Calculated properties

Calculations on a neutral Hf-on-Nb antisite (site 1 of 2) in HfNb2VN4 in P3m1 (32-atom cell, from the pure elements) with TM (remark: doubtful: it includes the strain energy of another functional's geometry) yield a formation energy of -1.0 eV.